formula & symmetry & theory & average volume per atom [Å³ per atom] \\
\hline
MgInGa4S8 & #216 & DFT-PBEsol & 19.8 \\
BaMg3Te4 & #221 & DFT (LDA) & 30.5 \\
Zn3Se2Te & #119 & DFT-PBEsol & 24.2 \\
In2TiH6 & #12 & rVV10 & 11.1 \\